Zr2Zn, (100) thin film, about 8 Å thick / WC / density of states within about 0.2 eV of the Fermi energy: 1.183 states/eV per atom
WMoGeSi3 (Amm2, orthorhombic) / PBEsol (remark: doubtful) / density of states within about 0.2 eV of the Fermi energy: 0.113 states/eV per atom
(111) Co3Fe surface (Pm-3m, cubic), 8.0 Å film / PBE / density of states within about 0.2 eV of the Fermi energy: 1.002 states/eV per atom / near-E_F spin polarization: -62.93 % / maximum site-projected spin moment: 2.737 Bohr magnetons
Li3Ga2 (R-3m), (0001) surface, 4.6 Å film / PBE / density of states within about 0.2 eV of the Fermi energy: 0.549 states/eV per atom
ordered Zr0.5Ti0.5Si (Pmn21, orthorhombic) / LDA / density of states within about 0.2 eV of the Fermi energy: 0.292 states/eV per atom
(10-10) V2AlC MAX phase surface (P63/mmc, hexagonal), 7.5 Å film / r2SCAN / density of states within about 0.2 eV of the Fermi energy: 0.802 states/eV per atom
Pt2Si3 (P63/mmc, hexagonal) / PBEsol / density of states within about 0.2 eV of the Fermi energy: 0.289 states/eV per atom
(100) BaAl4 surface (I4/mmm, tetragonal), 6.8 Å film / WC / density of states within about 0.2 eV of the Fermi energy: 0.618 states/eV per atom